Computed values

* Sr<sub>2</sub>Ti<sub>2</sub>AsSbOF<sub>2</sub> (I4mm, No. 107): SevenNet-0 (machine-learned potential) volume 19.1 Å³ per atom
* EuZn2 (Imma): HSE06 volume 23.5 Å³ per atom
* Ni<sub>3</sub>Zn (Pm-3m, No. 221): PBEsol volume 10.9 Å³ per atom
* CoPdPt<sub>2</sub>Se<sub>6</sub> (R-3, No. 148): PBEsol volume 19.5 Å³ per atom
* La<sub>3</sub>NOS<sub>2</sub> (C2/m, No. 12): r²SCAN volume 23.1 Å³ per atom
* BaAgO2 (Cmmm): MACE-MPA-0 (machine-learned potential) volume 17.6 Å³ per atom
* Ba3Mg3In2Ge (P-62m): PBEsol volume 31.4 Å³ per atom
* SrTl<sub>2</sub>O<sub>2</sub> (R-3m, No. 166): r2SCAN+D4 volume 20.9 Å³ per atom